{"formula": "CH3CH2OH* → CH2CH2OH* + H* on Ru(0001) precovered with 1.3 dmpd nm⁻²", "case": "1.59 nm² cell, dmpd: 2,4-dimethylpentadienyl", "xc": "r²SCAN+rVV10//rev-vdW-DF2", "remark": "the same calculation in rev-vdW-DF2 missed its lab check on clean surfaces' barriers; any barrier to entering the layer is left out", "E_TS relative to the gas-phase reactant [eV]": -0.24}